A Ga atom (bonded to 4 O; 3.26 Å from the defect) at interstitial H (charge +1; as a hydroxyl; nearest metals Ga at 2.5 Å, In at 2.6 Å, Zn at 2.7 Å, Ga at 2.9 Å and Ga at 3.3 Å) in amorphous In-Ga-Zn-O (In:Ga:Zn = 1:3:2) was studied in r²SCAN (remark: such values missed their lab check; a learned potential made the glass), where its gallium-71 quadrupolar coupling C_Q equals 15.0 MHz and its asymmetry η$_Q$ of the quadrupole coupling tensor equals 0.86.
An O atom (bonded to 2 Ga and 1 Zn; 3.77 Å from the defect) at an O vacancy holding two H (charge +2; as one H on metal and a hydroxyl; the missing O was bonded to 3 Ga; nearest metals Ga at 1.8 Å, Ga at 1.9 Å, Ga at 2.2 Å, Ga at 3.4 Å and Ga at 3.7 Å) in amorphous Ga-Zn oxide (Ga:Zn = 5:1) was studied in r²SCAN (remark: not checked against measurements; a learned potential made the glass; without the cell's charged background, about 0.2 eV higher per unit of positive charge; with the core hole its sign may differ), where its O 1s binding energy shift without final-state effects, relative to the O average in the defect-free film equals 0.23 eV and its initial-state ΔBE(O 1s) vs. the same atom without the defect equals 0.05 eV.